Simulation summary

When Sc3Zr4Tc16Zn (P3m1) is calculated with DFT (r2SCAN), the spread of the superconducting gap over the Fermi surface in r2SCAN, with any correction for spin-orbit coupling is 23 %, the London penetration depth without defects in r2SCAN, with any correction for spin-orbit coupling is 110 nm, the coherence length without defects in r2SCAN, with any correction for spin-orbit coupling is 11 nm, the product of λ and the phonons' mean square energy in r2SCAN, with any correction for spin-orbit coupling is 314 meV² and the logarithmic mean energy of the phonons that couple is 14.0 meV. We ran DFT (r2SCAN) on α-Zr and found that its spread of the superconducting gap over the Fermi surface in r2SCAN, with any correction for spin-orbit coupling is 35 %, its London penetration depth without defects in r2SCAN, with any correction for spin-orbit coupling is 60 nm, its coherence length without defects in r2SCAN, with any correction for spin-orbit coupling is 298 nm, its product of λ and the phonons' mean square energy in r2SCAN, with any correction for spin-orbit coupling is 114 meV² and its logarithmic mean energy of the phonons that couple is 12.5 meV. We ran DFT (r2SCAN) on AlZr6O (R-3, #148) and found that its spread of the superconducting gap over the Fermi surface in r2SCAN, with any correction for spin-orbit coupling is 45 %, its London penetration depth without defects in r2SCAN, with any correction for spin-orbit coupling is 98 nm, its coherence length without defects in r2SCAN, with any correction for spin-orbit coupling is 74 nm, its product of λ and the phonons' mean square energy in r2SCAN, with any correction for spin-orbit coupling is 221 meV² and its logarithmic mean energy of the phonons that couple in r2SCAN, with any correction for spin-orbit coupling is 15.8 meV. We ran DFT (r2SCAN) on Sc5S4Cl2 (P3m1, #156) and found that its spread of the superconducting gap over the Fermi surface in r2SCAN, with any correction for spin-orbit coupling is 72 %, its London penetration depth without defects in r2SCAN, with any correction for spin-orbit coupling is 75 nm, its coherence length without defects in r2SCAN, with any correction for spin-orbit coupling is 48 nm, its product of λ and the phonons' mean square energy in r2SCAN, with any correction for spin-orbit coupling is 338 meV² and its logarithmic mean energy of the phonons that couple in r2SCAN, with any correction for spin-orbit coupling is 17.2 meV. We ran DFT (r2SCAN) on Ti3InN2 (P63/mmc, #194) and found that its spread of the superconducting gap over the Fermi surface in r2SCAN, with any correction for spin-orbit coupling is 46 %, its London penetration depth without defects in r2SCAN, with any correction for spin-orbit coupling is 90 nm, its coherence length without defects in r2SCAN, with any correction for spin-orbit coupling is 29 nm, its product of λ and the phonons' mean square energy in r2SCAN, with any correction for spin-orbit coupling is 1093 meV² and its logarithmic mean energy of the phonons that couple in r2SCAN, with any correction for spin-orbit coupling is 32.6 meV. When Zr2Y2N3 (C2/m, #12) is calculated with DFT (r2SCAN), the spread of the superconducting gap over the Fermi surface in r2SCAN, with any correction for spin-orbit coupling is 177 %, the London penetration depth without defects in r2SCAN, with any correction for spin-orbit coupling is 85 nm, the coherence length without defects in r2SCAN, with any correction for spin-orbit coupling is 899 nm, the product of λ and the phonons' mean square energy in r2SCAN, with any correction for spin-orbit coupling is 503 meV² and the logarithmic mean energy of the phonons that couple is 29.1 meV. When InY3N2 (P63/mmc, #194) is calculated with DFT (r2SCAN), the spread of the superconducting gap over the Fermi surface in r2SCAN, with any correction for spin-orbit coupling is 239 %, the London penetration depth without defects in r2SCAN, with any correction for spin-orbit coupling is 64 nm, the coherence length without defects in r2SCAN, with any correction for spin-orbit coupling is 387 nm, the product of λ and the phonons' mean square energy in r2SCAN, with any correction for spin-orbit coupling is 249 meV², the logarithmic mean energy of the phonons that couple in r2SCAN, with any correction for spin-orbit coupling is 10.1 meV and the depairing current density without defects is 6 MA/cm². We ran DFT (r2SCAN) on Nb2Ti2C3Cl2 (R-3m, #166) and found that its spread of the superconducting gap over the Fermi surface in r2SCAN, with any correction for spin-orbit coupling is 30 %, its London penetration depth without defects in r2SCAN, with any correction for spin-orbit coupling is 73 nm, its coherence length without defects in r2SCAN, with any correction for spin-orbit coupling is 32 nm, its product of λ and the phonons' mean square energy in r2SCAN, with any correction for spin-orbit coupling is 933 meV² and its logarithmic mean energy of the phonons that couple in r2SCAN, with any correction for spin-orbit coupling is 22.9 meV.